Computed values

Task: estimate the SG4 result for Ti4TaAg3 in P4/mmm.
Answer: calculated band gap 0.0 eV